{"formula": "TiPd6In", "sg": "P4/mmm", "case": "(101) surface, ending in PdIn over 2 Pd", "xc": "r2SCAN", "work function [eV]": 4.2}
{"formula": "Pd13Ge2", "sg": "P-1", "case": "(1-21) facet, Pd13Ge2 termination above Pd13Ge2", "xc": "r2SCAN", "work function [eV]": 5.0}
{"formula": "Mg2PdO4", "sg": "Cmmm", "case": "(010) facet, PdO2 termination above O, from the bulk band edges", "xc": "r2SCAN", "ionization energy [eV]": 7.0}
{"formula": "Sr3Sc2O6", "sg": "I4/mmm", "case": "Li on the Sr site, site multiplicity 4, Wyckoff letter e, coordinates 0 0 0.18", "xc": "r2SCAN with HSE06 band edges", "remark": "further charges may be stable", "transition level above valence band (0/-1) [eV]": 0.62, "transition level below conduction band (0/-1) [eV]": 3.42}